Computed values

r2SCAN + SOC predicts that ordered Hf₀.₅Zr₀.₅O₂ (I4₁md, No. 109) has a SOC-induced valence-band spin splitting of 2 meV and a conduction-electron spin splitting of 0.00 meV. r2SCAN + SOC gives C12H18Cl2N2PdS (P-1) a SOC-induced valence-band spin splitting of 0.00 meV, an α (VB spin splitting) of 0.00 eV Å, a conduction-electron spin splitting of 0.00 meV and a coefficient α of the linear-in-k spin splitting in the conduction band of 0.00 eV Å. r2SCAN + SOC gives NbOF₃ (P4₂/mnm, No. 136) a SOC-induced valence-band spin splitting of 0.00 meV, an α (VB spin splitting) of 0.00 eV Å, a conduction-electron spin splitting of 0.00 meV and a coefficient α of the linear-in-k spin splitting in the conduction band of 0.00 eV Å. r2SCAN + SOC predicts that Ba₃Al₂ThO₈ (barium aluminum thorium oxide) (P3̄m1, No. 164) has a SOC-induced valence-band spin splitting of 0.00 meV, an α (VB spin splitting) of 0.00 eV Å, a conduction-electron spin splitting of 0.00 meV and a coefficient α of the linear-in-k spin splitting in the conduction band of 0.00 eV Å. r2SCAN + SOC gives ZnTa2O6 (C2/m) a SOC-induced valence-band spin splitting of 0.00 meV, an α (VB spin splitting) of 0.00 eV Å, a conduction-electron spin splitting of 0.00 meV and a coefficient α of the linear-in-k spin splitting in the conduction band of 0.00 eV Å. r2SCAN + SOC predicts that ordered Cs₁.₅Na₀.₅CrO₄ (P3̄m1, No. 164) has a SOC-induced valence-band spin splitting of 0.00 meV, an α (VB spin splitting) of 0.00 eV Å, a conduction-electron spin splitting of 0.00 meV and a coefficient α of the linear-in-k spin splitting in the conduction band of 0.00 eV Å. r2SCAN + SOC gives Ba2Ta2S7 (C2/m) a SOC-induced valence-band spin splitting of 0.00 meV, an α (VB spin splitting) of 0.00 eV Å, a conduction-electron spin splitting of 0.00 meV and a coefficient α of the linear-in-k spin splitting in the conduction band of 0.00 eV Å. r2SCAN + SOC gives SrZr(PO₄)₂ (P3̄m1, No. 164) a SOC-induced valence-band spin splitting of 0.00 meV, an α (VB spin splitting) of 0.00 eV Å, a conduction-electron spin splitting of 0.00 meV and a coefficient α of the linear-in-k spin splitting in the conduction band of 0.00 eV Å. r2SCAN + SOC predicts that La₃Ga₅HfO₁₄ (lanthanum gallium hafnium oxide) (P321, No. 150) has a SOC-induced valence-band spin splitting of 21 meV, an α (VB spin splitting) of 0.21 eV Å and a conduction-electron spin splitting of 0.00 meV. r2SCAN + SOC predicts that BaNbO₂(AsO₄) (P2₁/c, No. 14) has a SOC-induced valence-band spin splitting of 0.00 meV, an α (VB spin splitting) of 0.00 eV Å, a conduction-electron spin splitting of 0.00 meV and a coefficient α of the linear-in-k spin splitting in the conduction band of 0.00 eV Å. r2SCAN + SOC gives Ca2YSbO6 (Pc) a SOC-induced valence-band spin splitting of 0.00 meV and a conduction-electron spin splitting of 0.00 meV. r2SCAN + SOC gives CaV₂O₂F₈ (C2/m, No. 12) a SOC-induced valence-band spin splitting of 0.00 meV, an α (VB spin splitting) of 0.00 eV Å, a conduction-electron spin splitting of 0.00 meV and a coefficient α of the linear-in-k spin splitting in the conduction band of 0.00 eV Å. r2SCAN + SOC predicts that C₉H₁₁ClN₆O₂ (P2₁, No. 4) has a SOC-induced valence-band spin splitting of 1 meV and a conduction-electron spin splitting of 0.00 meV. r2SCAN + SOC predicts that C₁₅H₁₀Cl₂N₄O₂ (P1̄, No. 2) has a SOC-induced valence-band spin splitting of 0.00 meV, an α (VB spin splitting) of 0.00 eV Å, a conduction-electron spin splitting of 0.00 meV and a coefficient α of the linear-in-k spin splitting in the conduction band of 0.00 eV Å. r2SCAN + SOC predicts that AgBSe₂ (C2/c, No. 15) has a SOC-induced valence-band spin splitting of 0.00 meV, an α (VB spin splitting) of 0.00 eV Å, a conduction-electron spin splitting of 0.00 meV and a coefficient α of the linear-in-k spin splitting in the conduction band of 0.00 eV Å. r2SCAN + SOC gives C₁₈H₁₂N₆ (P1̄, No. 2) a SOC-induced valence-band spin splitting of 0.00 meV, an α (VB spin splitting) of 0.00 eV Å, a conduction-electron spin splitting of 0.00 meV and a coefficient α of the linear-in-k spin splitting in the conduction band of 0.00 eV Å.